crystal, symmetry, theory, result
marcasite-type RuSb2, -, r2SCAN, isochoric thermal pressure coefficient γ_V at 300 K from r²SCAN 2.66 MPa/K; magnitude of the average linear thermal expansion coefficient at 300 K (r2SCAN) 7.3 ppm/K
ZrMoP, P-62m, r2SCAN, isochoric thermal pressure coefficient γ_V at 300 K from r²SCAN 4.13 MPa/K
Sr2TiNbO6, "I4/m, no. 87", r2SCAN, isochoric thermal pressure coefficient γ_V at 300 K from r²SCAN 4.99 MPa/K
BaZr(BO3)2, "R-3, no. 148", r2SCAN, "isochoric thermal pressure coefficient γ_V at 300 K from r²SCAN 1.15 MPa/K; abs(dP/dT) at constant volume (r2SCAN, 300 K) 1.15 MPa/K"
TiW3, "Fm-3m, no. 225", r2SCAN, isochoric thermal pressure coefficient γ_V at 300 K from r²SCAN 4.10 MPa/K; magnitude of the average linear thermal expansion coefficient at 300 K (r2SCAN) 5.3 ppm/K
PbFCl-type SrClF, -, r2SCAN, isochoric thermal pressure coefficient γ_V at 300 K from r²SCAN 3.35 MPa/K
CeS2, "Fm-3m, no. 225", r2SCAN, isochoric thermal pressure coefficient γ_V at 300 K from r²SCAN 2.82 MPa/K
KB6, "Pm-3m, no. 221", r2SCAN, isochoric thermal pressure coefficient γ_V at 300 K from r²SCAN 1.97 MPa/K
zinc blende MgSe, -, r2SCAN+rVV10, isochoric thermal pressure coefficient γ_V at 300 K from r²SCAN 0.82 MPa/K
TcSb, P63/mmc, r2SCAN, isochoric thermal pressure coefficient γ_V at 300 K from r²SCAN 3.58 MPa/K; magnitude of the average linear thermal expansion coefficient at 300 K (r2SCAN) 7.8 ppm/K
half-Heusler ZrCoSb, F-43m, r2SCAN, isochoric thermal pressure coefficient γ_V at 300 K from r²SCAN 3.36 MPa/K; magnitude of the average linear thermal expansion coefficient at 300 K (r2SCAN) 7.8 ppm/K